Relaxed structures from a DFT study of Ag on Au's site at the 1/2⟨110⟩ 60° dislocation in Au (Fm-3m)

They can include metastable forms and reference structures, such as a clean host or a free molecule. Learned potentials proposed many of the starting structures, and made any amorphous part.

The defect in the dipole's cell (AgAu629), relaxed in PBEsol with the first 426 atoms held:
630
Lattice="43.9403 0 -0.7218 1.2405 28.2963 0.7132 0 0 8.6613" pbc="T T T"
Au 30.898 0.944 -0.379
Au 36.045 0.956 -0.277
Au 27.482 3.318 -0.309
Au 32.586 3.256 -0.284
Au 22.343 3.484 -0.265
Au 42.462 10.467 -0.264
Au 44.093 12.923 -0.321
Au 37.706 3.279 -0.156
Au 29.203 5.614 -0.243
Au 34.266 5.583 -0.192
Au 24.117 5.735 -0.234
Au 30.933 7.942 -0.177
Au 25.957 8.037 -0.189
Au 40.888 8.031 -0.162
Au 37.557 10.347 -0.157
Au 39.202 12.779 -0.186
Au 40.848 15.215 -0.201
Au 42.473 17.647 -0.219
Au 41.219 1.049 -0.068
Au 39.33 5.637 -0.109
Au 35.922 7.942 -0.146
Au 32.637 10.303 -0.128
Au 27.719 10.375 -0.126
Au 29.42 12.727 -0.066
Au 34.316 12.698 -0.105
Au 35.974 15.122 -0.09
Au 37.597 17.567 -0.061
Au 42.842 3.41 -0.025
Au 31.095 15.093 -0.016
Au 32.749 17.485 0.031
Au 39.181 20.022 -0.03
Au 34.386 19.933 0.081
Au 32.21 22.332 0.143
Au 37.485 22.38 0.122
Au 33.931 24.628 0.185
Au 3.418 10.666 0.269
Au 39.146 24.696 0.317
Au 30.442 26.945 0.264
Au 35.608 26.94 0.29
Au 1.867 8.208 0.388
Au 1.799 15.387 0.369
Au 40.818 26.998 0.543
Au 42.774 22.468 0.58
Au 0.494 5.775 0.713
Au 44.384 24.811 0.692
Au 2.457 1.239 0.805
Au 4.097 3.591 0.917
Au 33.466 0.942 1.093
Au 28.332 0.979 1.065
Au 7.662 1.351 1.085
Au 30.035 3.273 1.136
Au 35.143 3.259 1.212
Au 24.919 3.391 1.15
Au 19.751 3.582 1.217
Au 31.735 5.588 1.218
Au 26.666 5.664 1.198
Au 21.545 5.822 1.233
Au 5.761 5.899 1.224
Au 43.357 8.107 1.224
Au 40.011 10.398 1.245
Au 41.647 12.837 1.196
Au 43.294 15.285 1.17
Au 38.634 0.983 1.28
Au 9.334 3.659 1.262
Au 14.542 3.7 1.284
Au 36.798 5.597 1.295
Au 16.305 5.97 1.303
Au 33.429 7.931 1.283
Au 28.44 7.978 1.257
Au 38.409 7.977 1.301
Au 23.492 8.119 1.263
Au 18.646 8.322 1.307
Au 30.175 10.324 1.317
Au 35.1 10.313 1.308
Au 36.76 12.731 1.304
Au 38.409 15.168 1.304
Au 40.026 17.601 1.315
Au 41.597 20.023 1.274
Au 43.805 1.14 1.448
Au 40.27 3.332 1.357
Au 41.872 5.698 1.374
Au 11.007 5.981 1.366
Au 9.122 8.33 1.445
Au 13.89 8.419 1.369
Au 31.869 12.694 1.362
Au 33.537 15.089 1.395
Au 35.174 17.517 1.433
Au 10.721 10.801 1.496
Au 36.775 19.988 1.486
Au 4.005 22.616 1.545
Au 2.067 27.171 1.468
Au 5.866 10.718 1.619
Au 7.485 13.149 1.627
Au 9.132 15.587 1.625
Au 32.012 19.907 1.557
Au 7.477 20.34 1.625
Au 34.857 22.341 1.558
Au 31.326 24.63 1.641
Au 5.604 24.982 1.56
Au 7.237 27.334 1.633
Au 4.296 8.295 1.67
Au 4.246 15.476 1.737
Au 5.88 17.917 1.686
Au 2.531 20.204 1.712
Au 40.108 22.419 1.679
Au 36.535 24.66 1.654
Au 33.023 26.926 1.703
Au 0.971 10.565 1.813
Au 2.598 13.026 1.765
Au 0.98 17.745 1.847
Au 38.207 26.967 1.826
Au 41.772 24.726 1.986
Au 43.414 27.073 2.108
Au 1.488 3.501 2.22
Au 3.093 5.848 2.314
Au 5.052 1.319 2.366
Au 30.898 0.944 2.508
Au 36.045 0.956 2.61
Au 10.262 1.38 2.627
Au 27.482 3.318 2.578
Au 32.586 3.256 2.603
Au 22.343 3.484 2.622
Au 6.723 3.623 2.591
Au 29.203 5.614 2.644
Au 42.462 10.467 2.623
Au 44.093 12.923 2.566
Au 44.024 20.101 2.555
Au 37.706 3.279 2.731
Au 11.938 3.695 2.737
Au 17.148 3.66 2.698
Au 34.266 5.583 2.695
Au 24.117 5.735 2.653
Au 18.942 5.908 2.709
Au 30.933 7.942 2.711
Au 35.922 7.942 2.741
Au 25.957 8.037 2.698
Au 40.888 8.031 2.725
Au 21.054 8.219 2.725
Au 37.557 10.347 2.73
Au 39.202 12.779 2.701
Au 40.848 15.215 2.687
Au 42.473 17.647 2.668
Au 41.219 1.049 2.819
Au 39.33 5.637 2.779
Au 8.383 5.939 2.796
Au 13.651 5.997 2.784
Au 11.514 8.386 2.846
Au 16.263 8.397 2.781
Au 32.637 10.303 2.759
Au 27.719 10.375 2.761
Au 29.42 12.727 2.821
Au 34.316 12.698 2.782
Au 35.974 15.122 2.797
Au 37.597 17.567 2.826
Au 42.842 3.41 2.863
Au 13.146 10.839 2.897
Au 31.095 15.093 2.871
Au 32.749 17.485 2.918
Au 39.181 20.022 2.857
Au 1.439 22.538 2.922
Au 3.031 24.902 2.941
Au 6.713 8.3 2.967
Au 8.297 10.752 2.992
Au 9.92 13.196 3.019
Au 34.386 19.933 2.969
Au 32.21 22.332 3.03
Au 37.485 22.38 3.009
Au 6.548 22.679 3.028
Au 4.653 27.264 2.984
Au 5.044 13.1 3.134
Au 6.69 15.538 3.118
Au 8.333 17.971 3.086
Au 4.998 20.283 3.091
Au 33.931 24.628 3.072
Au 8.168 25.039 3.072
Au 3.418 10.666 3.156
Au 3.428 17.845 3.199
Au 39.146 24.696 3.204
Au 30.442 26.945 3.151
Au 35.608 26.94 3.177
Au 9.827 27.364 3.191
Au 1.867 8.208 3.275
Au 1.799 15.387 3.256
Au 40.818 26.998 3.43
Au 42.774 22.468 3.467
Au 0.494 5.775 3.6
Au 44.384 24.811 3.579
Au 2.457 1.239 3.692
Au 4.097 3.591 3.804
Au 33.466 0.942 3.98
Au 28.332 0.979 3.952
Au 7.662 1.351 3.972
Au 30.035 3.273 4.023
Au 24.919 3.391 4.037
Au 35.143 3.259 4.099
Au 19.751 3.582 4.104
Au 9.334 3.659 4.149
Au 31.735 5.588 4.105
Au 26.666 5.664 4.085
Au 21.545 5.822 4.12
Au 5.761 5.899 4.111
Au 28.44 7.978 4.144
Au 43.357 8.107 4.111
Au 40.011 10.398 4.132
Au 41.647 12.837 4.083
Au 43.294 15.285 4.057
Au 38.634 0.983 4.167
Au 40.27 3.332 4.244
Au 14.542 3.7 4.171
Au 36.798 5.597 4.182
Au 16.305 5.97 4.191
Au 33.429 7.931 4.17
Au 38.409 7.977 4.188
Au 23.492 8.119 4.15
Au 18.646 8.322 4.194
Au 30.175 10.324 4.204
Au 35.1 10.313 4.195
Au 31.869 12.694 4.249
Au 36.76 12.731 4.191
Au 38.409 15.168 4.191
Au 40.026 17.601 4.202
Au 41.597 20.023 4.161
Au 43.805 1.14 4.335
Au 41.872 5.698 4.261
Au 11.007 5.981 4.253
Au 9.122 8.33 4.332
Au 13.89 8.419 4.257
Au 33.537 15.089 4.282
Au 35.174 17.517 4.32
Au 10.721 10.801 4.383
Au 32.012 19.907 4.444
Au 36.775 19.988 4.373
Au 34.857 22.341 4.445
Au 4.005 22.616 4.433
Au 5.604 24.982 4.447
Au 2.067 27.171 4.355
Au 5.866 10.718 4.506
Au 7.485 13.149 4.514
Au 9.132 15.587 4.512
Au 7.477 20.34 4.512
Au 31.326 24.63 4.528
Au 36.535 24.66 4.541
Au 7.237 27.334 4.52
Au 4.296 8.295 4.557
Au 4.246 15.476 4.624
Au 5.88 17.917 4.573
Au 2.531 20.204 4.599
Au 40.108 22.419 4.566
Au 33.023 26.926 4.59
Au 0.971 10.565 4.7
Au 2.598 13.026 4.652
Au 0.98 17.745 4.734
Au 38.207 26.968 4.713
Au 41.772 24.726 4.873
Au 43.414 27.073 4.996
Au 1.488 3.501 5.107
Au 3.093 5.848 5.201
Au 5.052 1.319 5.253
Au 30.898 0.944 5.395
Au 44.024 20.101 5.442
Au 36.045 0.956 5.497
Au 10.262 1.38 5.514
Au 27.482 3.318 5.465
Au 32.586 3.256 5.49
Au 22.343 3.484 5.51
Au 6.723 3.623 5.478
Au 29.203 5.614 5.531
Au 24.117 5.735 5.54
Au 42.462 10.467 5.51
Au 44.093 12.923 5.453
Au 37.706 3.279 5.618
Au 11.938 3.695 5.624
Au 17.148 3.66 5.586
Au 34.266 5.583 5.582
Au 18.942 5.908 5.596
Au 30.933 7.942 5.598
Au 35.922 7.942 5.628
Au 25.957 8.037 5.586
Au 40.888 8.031 5.612
Au 21.054 8.219 5.612
Au 32.637 10.303 5.647
Au 37.557 10.347 5.617
Au 27.719 10.375 5.648
Au 39.202 12.779 5.588
Au 40.848 15.215 5.574
Au 42.473 17.647 5.555
Au 41.219 1.049 5.706
Au 39.33 5.637 5.666
Au 8.383 5.94 5.683
Au 13.651 5.997 5.671
Au 11.514 8.386 5.733
Au 16.263 8.397 5.668
Au 29.42 12.727 5.709
Au 34.316 12.698 5.669
Au 35.974 15.122 5.685
Au 37.597 17.567 5.713
Au 39.181 20.022 5.744
Au 42.842 3.41 5.75
Au 13.145 10.839 5.784
Au 31.095 15.093 5.758
Au 32.749 17.485 5.805
Au 1.439 22.538 5.809
Au 3.031 24.902 5.828
Au 6.713 8.3 5.855
Au 8.297 10.752 5.879
Au 9.92 13.196 5.906
Au 34.386 19.933 5.856
Au 32.21 22.332 5.917
Au 37.485 22.38 5.896
Au 6.548 22.679 5.916
Au 4.653 27.264 5.871
Au 3.418 10.666 6.043
Au 5.044 13.1 6.021
Au 6.69 15.538 6.005
Au 8.333 17.971 5.973
Au 4.998 20.283 5.978
Au 33.931 24.628 5.959
Au 8.168 25.039 5.959
Au 30.442 26.945 6.038
Au 1.799 15.387 6.143
Au 3.428 17.845 6.086
Au 39.146 24.696 6.091
Au 35.608 26.94 6.064
Au 9.827 27.364 6.078
Au 1.867 8.208 6.162
Au 40.818 26.998 6.317
Au 42.774 22.468 6.354
Au 0.494 5.775 6.487
Au 44.384 24.811 6.466
Au 2.457 1.239 6.579
Au 4.097 3.591 6.692
Au 28.332 0.979 6.839
Au 33.466 0.942 6.867
Au 7.662 1.351 6.859
Au 30.035 3.273 6.91
Au 24.919 3.391 6.925
Au 43.294 15.285 6.944
Au 35.143 3.259 6.987
Au 19.751 3.582 6.991
Au 9.334 3.659 7.037
Au 31.735 5.588 6.992
Au 26.666 5.664 6.973
Au 21.545 5.822 7.007
Au 5.761 5.899 6.998
Au 28.44 7.978 7.031
Au 23.492 8.119 7.038
Au 43.357 8.107 6.999
Au 40.011 10.398 7.019
Au 41.647 12.837 6.971
Au 41.597 20.023 7.048
Au 38.634 0.983 7.053
Au 40.27 3.332 7.131
Au 14.542 3.7 7.058
Au 36.798 5.597 7.069
Au 41.872 5.698 7.149
Au 11.007 5.981 7.14
Au 16.305 5.97 7.078
Au 33.429 7.931 7.057
Au 38.409 7.977 7.075
Au 18.646 8.322 7.081
Au 13.89 8.419 7.144
Au 30.175 10.324 7.091
Au 35.1 10.313 7.083
Au 31.869 12.694 7.136
Au 36.76 12.731 7.079
Au 38.409 15.168 7.079
Au 40.026 17.601 7.09
Au 43.805 1.14 7.223
Au 9.122 8.33 7.219
Au 33.537 15.089 7.17
Au 35.174 17.517 7.208
Au 2.067 27.171 7.242
Au 10.721 10.801 7.27
Au 32.012 19.907 7.332
Au 36.775 19.988 7.26
Au 34.857 22.341 7.333
Au 4.005 22.616 7.32
Au 5.604 24.982 7.334
Au 4.296 8.295 7.444
Au 5.866 10.718 7.393
Au 7.485 13.149 7.402
Au 9.132 15.587 7.399
Au 7.477 20.34 7.399
Au 31.326 24.63 7.415
Au 36.535 24.66 7.429
Au 7.237 27.334 7.407
Au 2.598 13.026 7.539
Au 4.246 15.476 7.511
Au 5.88 17.917 7.461
Au 2.531 20.204 7.486
Au 40.108 22.419 7.454
Au 33.023 26.926 7.478
Au 0.971 10.565 7.586
Au 0.98 17.745 7.621
Au 38.207 26.967 7.601
Au 41.772 24.726 7.76
Au 43.414 27.073 7.883
Au 1.488 3.502 7.994
Au 5.052 1.319 8.14
Au 3.093 5.848 8.088
Au 44.024 20.101 8.33
Au 10.262 1.38 8.401
Au 6.723 3.623 8.365
Au 11.938 3.695 8.511
Au 17.148 3.66 8.472
Au 18.942 5.908 8.483
Au 21.054 8.219 8.499
Au 8.383 5.939 8.569
Au 13.651 5.997 8.558
Au 11.514 8.386 8.62
Au 16.263 8.397 8.555
Au 6.713 8.3 8.741
Au 13.146 10.839 8.671
Au 1.439 22.538 8.695
Au 3.031 24.902 8.715
Au 8.297 10.752 8.766
Au 9.92 13.196 8.793
Au 6.548 22.679 8.802
Au 8.168 25.039 8.846
Au 4.653 27.264 8.757
Au 5.044 13.1 8.908
Au 6.69 15.538 8.892
Au 8.333 17.971 8.86
Au 4.998 20.283 8.865
Au 3.428 17.845 8.973
Au 9.827 27.364 8.965
Au 25.763 1.048 -0.359
Au 20.598 1.246 -0.286
Au 24.541 12.895 -0.036
Au 26.216 15.232 0.035
Au 21.352 15.455 0.074
Au 27.897 17.572 0.099
Au 23.049 17.795 0.146
Au 29.639 19.94 0.146
Au 24.84 20.128 0.201
Ag 19.93 20.299 0.222
Au 26.923 22.434 0.219
Au 28.718 24.678 0.23
Au 21.749 22.6 0.271
Au 23.526 24.862 0.304
Au 25.272 27.099 0.326
Au 20.11 27.293 0.396
Au 23.183 1.143 1.118
Au 18.012 1.334 1.192
Au 12.848 1.4 1.217
Au 25.275 10.454 1.324
Au 20.419 10.67 1.358
Au 15.573 10.831 1.417
Au 26.977 12.796 1.392
Au 22.11 13.008 1.426
Au 12.357 13.234 1.534
Au 17.24 13.197 1.472
Au 28.653 15.142 1.455
Au 23.784 15.343 1.499
Au 18.917 15.548 1.534
Au 30.322 17.503 1.511
Au 14.023 15.634 1.565
Au 25.475 17.679 1.569
Au 20.619 17.894 1.6
Au 10.79 18.008 1.619
Au 15.715 18.009 1.607
Au 27.253 20.022 1.619
Au 12.456 20.394 1.639
Au 29.556 22.366 1.626
Au 9.081 22.723 1.625
Au 22.394 20.221 1.661
Au 17.447 20.358 1.661
Au 24.322 22.521 1.693
Au 14.146 22.739 1.703
Au 19.213 22.667 1.717
Au 26.115 24.761 1.712
Au 10.732 25.063 1.705
Au 27.857 27.005 1.734
Au 20.951 24.95 1.774
Au 15.842 25.057 1.784
Au 22.686 27.201 1.808
Au 12.407 27.381 1.825
Au 17.54 27.356 1.857
Au 25.761 1.048 2.529
Au 20.598 1.246 2.601
Au 15.429 1.389 2.658
Au 22.843 10.556 2.78
Au 17.998 10.771 2.828
Au 24.541 12.894 2.851
Au 19.677 13.115 2.892
Au 14.798 13.238 2.943
Au 26.216 15.231 2.922
Au 21.354 15.449 2.964
Au 11.576 15.624 3.034
Au 16.473 15.61 2.991
Au 27.897 17.572 2.986
Au 23.051 17.79 3.033
Au 18.175 17.968 3.048
Au 29.64 19.94 3.032
Au 13.253 18.023 3.053
Au 24.844 20.128 3.09
Au 19.929 20.3 3.101
Au 9.962 20.378 3.069
Au 14.948 20.388 3.101
Au 26.922 22.434 3.106
Au 11.613 22.741 3.112
Au 28.718 24.678 3.117
Au 21.754 22.602 3.156
Au 16.677 22.718 3.164
Au 23.524 24.859 3.19
Au 18.391 25.021 3.232
Au 13.29 25.069 3.204
Au 25.27 27.097 3.213
Au 20.109 27.293 3.283
Au 14.975 27.384 3.299
Au 23.183 1.143 4.005
Au 18.012 1.335 4.08
Au 12.848 1.4 4.104
Au 25.274 10.454 4.211
Au 20.419 10.669 4.245
Au 15.573 10.831 4.304
Au 26.977 12.796 4.279
Au 22.11 13.003 4.314
Au 28.653 15.142 4.342
Au 12.357 13.234 4.421
Au 17.24 13.198 4.359
Au 23.786 15.341 4.387
Au 18.917 15.55 4.421
Au 30.322 17.503 4.398
Au 14.024 15.635 4.452
Au 25.476 17.679 4.456
Au 20.62 17.892 4.489
Au 10.79 18.008 4.506
Au 15.718 18.01 4.495
Au 27.257 20.023 4.506
Au 22.397 20.223 4.548
Au 12.452 20.394 4.527
Au 29.555 22.365 4.513
Au 9.081 22.723 4.512
Au 17.446 20.359 4.551
Au 24.322 22.521 4.581
Au 14.144 22.74 4.59
Au 19.209 22.672 4.609
Au 26.115 24.761 4.599
Au 10.731 25.063 4.592
Au 27.858 27.006 4.621
Au 20.951 24.949 4.661
Au 15.84 25.058 4.672
Au 22.686 27.2 4.695
Au 12.407 27.382 4.712
Au 17.538 27.36 4.744
Au 25.762 1.048 5.416
Au 20.598 1.247 5.488
Au 15.429 1.388 5.547
Au 22.843 10.555 5.668
Au 17.998 10.771 5.715
Au 24.541 12.894 5.739
Au 19.677 13.115 5.779
Au 14.798 13.238 5.83
Au 26.216 15.232 5.809
Au 21.354 15.451 5.848
Au 11.575 15.625 5.921
Au 16.473 15.61 5.879
Au 27.897 17.573 5.873
Au 23.051 17.792 5.92
Au 13.252 18.023 5.94
Au 18.175 17.968 5.939
Au 29.64 19.94 5.921
Au 24.844 20.128 5.973
Au 19.931 20.305 6.006
Au 9.962 20.378 5.957
Au 14.949 20.387 5.984
Au 26.921 22.434 5.993
Au 21.752 22.602 6.047
Au 11.613 22.741 6
Au 28.718 24.678 6.004
Au 16.677 22.718 6.051
Au 23.524 24.858 6.078
Au 18.391 25.023 6.116
Au 13.289 25.069 6.091
Au 25.271 27.097 6.1
Au 20.11 27.293 6.17
Au 14.975 27.384 6.187
Au 23.183 1.143 6.892
Au 18.012 1.334 6.967
Au 12.848 1.4 6.991
Au 25.275 10.454 7.098
Au 20.419 10.67 7.132
Au 15.572 10.831 7.191
Au 26.977 12.797 7.167
Au 22.11 13.007 7.201
Au 17.24 13.197 7.246
Au 28.653 15.143 7.229
Au 12.357 13.235 7.308
Au 23.784 15.343 7.274
Au 18.917 15.548 7.309
Au 14.023 15.635 7.339
Au 30.322 17.503 7.285
Au 25.475 17.68 7.344
Au 20.618 17.896 7.379
Au 10.79 18.008 7.393
Au 15.716 18.009 7.382
Au 27.253 20.022 7.394
Au 22.397 20.224 7.438
Au 12.456 20.394 7.413
Au 17.449 20.356 7.44
Au 29.555 22.365 7.4
Au 9.081 22.723 7.399
Au 24.321 22.521 7.469
Au 14.146 22.739 7.477
Au 19.21 22.669 7.498
Au 26.115 24.761 7.486
Au 20.951 24.95 7.549
Au 10.731 25.063 7.479
Au 27.857 27.005 7.508
Au 15.841 25.057 7.56
Au 22.687 27.201 7.581
Au 12.407 27.382 7.599
Au 17.54 27.356 7.632
Au 15.429 1.388 8.433
Au 22.843 10.557 8.555
Au 17.997 10.771 8.602
Au 19.677 13.116 8.666
Au 14.798 13.236 8.717
Au 11.575 15.624 8.808
Au 16.471 15.606 8.766
Au 13.252 18.023 8.827
Au 18.174 17.967 8.827
Au 9.963 20.378 8.844
Au 14.953 20.387 8.873
Au 11.613 22.741 8.886
Au 16.681 22.716 8.937
Au 18.394 25.019 9.005
Au 13.29 25.069 8.978
Au 14.975 27.384 9.074

The defect in the perfect supercell (AgAu242), relaxed in PBEsol with the first 39 atoms held:
243
Lattice="22.5026 0 1.4436 12.5015 21.2157 1.4436 0 0 8.6613" pbc="T T T"
Au 7.501 7.072 1.444
Au 9.168 9.429 1.444
Au 8.334 4.715 2.887
Au 10.001 7.072 2.887
Au 6.667 9.429 2.887
Au 11.668 9.429 2.887
Au 18.336 11.787 2.887
Au 23.336 11.787 2.887
Au 20.002 14.144 2.887
Au 21.669 16.501 2.887
Au 7.501 7.072 4.331
Au 9.168 9.429 4.331
Au 20.836 11.787 4.331
Au 25.836 11.787 4.331
Au 22.503 14.144 4.331
Au 8.334 4.715 5.774
Au 10.001 7.072 5.774
Au 6.667 9.429 5.774
Au 11.668 9.429 5.774
Au 18.336 11.787 5.774
Au 23.336 11.787 5.774
Au 20.002 14.144 5.774
Au 21.669 16.501 5.774
Au 7.501 7.072 7.218
Au 9.168 9.429 7.218
Au 20.836 11.787 7.218
Au 25.836 11.787 7.218
Au 22.503 14.144 7.218
Au 8.334 4.715 8.661
Au 10.001 7.072 8.661
Au 6.667 9.429 8.661
Au 11.668 9.429 8.661
Au 18.336 11.787 8.661
Au 23.336 11.787 8.661
Au 20.002 14.144 8.661
Au 21.669 16.501 8.661
Au 20.836 11.787 10.105
Au 25.836 11.787 10.105
Au 22.503 14.144 10.105
Au 2.504 0 1.445
Au 7.503 0 1.442
Au 12.502 0 1.443
Au 17.506 0 1.441
Au 4.167 2.358 1.443
Au 9.169 2.358 1.443
Au 14.171 2.357 1.443
Au 19.171 2.352 1.44
Au 5.833 4.715 1.443
Au 10.835 4.715 1.443
Au 15.838 4.713 1.443
Au 12.502 7.071 1.443
Au 17.503 7.071 1.443
Au 14.169 9.428 1.443
Au 10.835 11.787 1.443
Au 15.835 11.787 1.443
Au 12.501 14.144 1.443
Au 14.167 16.503 1.443
Au 5.006 0 2.887
Au 10.001 0 2.886
Au 14.999 0 2.889
Au 20.003 0 2.878
Au 1.664 2.356 2.887
Au 6.668 2.358 2.887
Au 11.669 2.357 2.886
Au 16.671 2.356 2.887
Au 21.666 2.352 2.884
Au 3.332 4.714 2.887
Au 13.336 4.714 2.886
Au 18.335 4.717 2.889
Au 23.334 4.712 2.886
Au 5 7.072 2.887
Au 15.002 7.071 2.886
Au 20.003 7.071 2.887
Au 25.002 7.071 2.887
Au 16.669 9.43 2.886
Au 21.669 9.429 2.887
Au 26.669 9.43 2.887
Au 8.334 11.787 2.887
Au 13.335 11.785 2.886
Au 28.337 11.787 2.887
Au 10.001 14.145 2.887
Au 15.002 14.144 2.887
Au 25.003 14.145 2.887
Au 30.004 14.145 2.887
Au 11.669 16.498 2.889
Au 16.668 16.502 2.887
Au 26.671 16.502 2.887
Au 31.671 16.503 2.886
Au 13.334 18.859 2.887
Au 18.335 18.859 2.887
Au 23.337 18.858 2.887
Au 28.339 18.86 2.886
Au 33.337 18.863 2.884
Au 2.505 0 4.329
Au 7.503 0 4.331
Au 12.498 0 4.33
Au 17.503 0.002 4.33
Au 4.167 2.358 4.33
Au 9.168 2.358 4.33
Au 14.169 2.357 4.33
Au 19.168 2.355 4.33
Au 5.833 4.715 4.33
Au 10.835 4.715 4.33
Au 15.836 4.714 4.33
Au 20.836 4.71 4.33
Au 12.502 7.071 4.33
Au 17.501 7.076 4.33
Au 22.503 7.07 4.33
Au 14.169 9.429 4.33
Au 19.17 9.429 4.331
Au 24.169 9.429 4.33
Au 10.834 11.786 4.33
Au 15.835 11.786 4.33
Au 12.503 14.139 4.33
Au 17.502 14.144 4.331
Au 27.504 14.145 4.33
Au 14.168 16.501 4.331
Au 19.169 16.502 4.331
Au 24.17 16.502 4.331
Au 29.172 16.504 4.33
Au 15.835 18.858 4.331
Au 20.836 18.858 4.33
Au 25.838 18.858 4.331
Au 30.84 18.863 4.328
Au 12.501 21.213 4.33
Au 5.001 0 5.774
Au 10.001 0 5.775
Au 14.999 0 5.772
Au 20.003 0 5.782
Au 1.666 2.357 5.774
Au 6.668 2.358 5.774
Au 11.669 2.357 5.774
Au 16.671 2.356 5.774
Au 21.667 2.352 5.776
Au 3.333 4.715 5.774
Au 13.336 4.714 5.774
Au 18.335 4.717 5.772
Au 23.334 4.712 5.774
Au 5 7.072 5.774
Au 15.002 7.071 5.774
Au 20.003 7.071 5.774
Au 25.002 7.071 5.774
Au 16.669 9.43 5.775
Au 21.669 9.429 5.774
Au 26.669 9.429 5.774
Au 8.334 11.787 5.774
Au 13.335 11.785 5.775
Au 28.337 11.787 5.774
Au 10.001 14.145 5.774
Au 15.002 14.144 5.775
Au 25.004 14.145 5.774
Au 30.004 14.146 5.774
Au 11.669 16.498 5.772
Au 16.668 16.502 5.775
Au 26.672 16.502 5.774
Au 31.671 16.505 5.774
Au 13.334 18.86 5.774
Au 18.336 18.859 5.774
Au 23.336 18.858 5.774
Au 28.34 18.86 5.774
Au 33.339 18.86 5.773
Au 2.5 0.001 7.218
Au 7.501 0 7.218
Au 12.503 0 7.218
Au 17.507 0 7.219
Au 22.5 0 7.219
Au 4.167 2.357 7.217
Au 9.169 2.358 7.217
Au 14.171 2.357 7.218
Au 19.171 2.352 7.219
Au 5.833 4.715 7.217
Au 10.835 4.715 7.217
Au 15.837 4.713 7.217
Au 20.836 4.712 7.218
Au 12.502 7.071 7.217
Au 17.503 7.071 7.218
Au 22.503 7.071 7.217
Au 14.169 9.428 7.218
Au 19.169 9.429 7.218
Au 24.169 9.429 7.217
Au 10.834 11.787 7.218
Au 15.835 11.787 7.218
Au 12.501 14.144 7.218
Au 17.502 14.144 7.218
Au 27.504 14.145 7.217
Au 14.167 16.503 7.218
Au 19.169 16.502 7.218
Au 24.17 16.502 7.218
Au 29.172 16.504 7.218
Au 15.834 18.859 7.218
Au 20.836 18.858 7.218
Au 25.838 18.858 7.217
Au 30.841 18.863 7.22
Au 5.001 0 8.661
Au 10.003 0 8.661
Au 15.004 -0.001 8.661
Ag 20.003 0 8.661
Au 1.666 2.357 8.661
Au 6.668 2.358 8.661
Au 11.669 2.357 8.661
Au 16.674 2.353 8.66
Au 21.666 2.351 8.661
Au 3.333 4.715 8.661
Au 13.336 4.714 8.661
Au 18.338 4.712 8.661
Au 23.338 4.717 8.661
Au 5 7.072 8.661
Au 15.002 7.07 8.661
Au 20.003 7.071 8.661
Au 25.004 7.074 8.661
Au 16.669 9.429 8.661
Au 21.669 9.429 8.661
Au 26.67 9.431 8.661
Au 8.334 11.787 8.661
Au 13.335 11.786 8.661
Au 28.337 11.787 8.661
Au 10.001 14.145 8.661
Au 15.001 14.145 8.661
Au 25.003 14.145 8.661
Au 30.004 14.145 8.661
Au 11.667 16.503 8.661
Au 16.668 16.502 8.661
Au 26.671 16.502 8.661
Au 31.671 16.504 8.662
Au 13.331 18.863 8.661
Au 18.335 18.859 8.661
Au 23.337 18.858 8.661
Au 28.339 18.859 8.661
Au 33.337 18.864 8.663
Au 22.499 0 10.102
Au 20.836 4.712 10.104
Au 22.502 7.071 10.105
Au 19.17 9.429 10.105
Au 24.169 9.429 10.105
Au 17.502 14.144 10.105
Au 27.503 14.142 10.104
Au 19.169 16.502 10.105
Au 24.17 16.502 10.105
Au 29.169 16.499 10.104
Au 15.834 18.859 10.104
Au 20.836 18.858 10.105
Au 25.838 18.859 10.105
Au 30.841 18.864 10.105
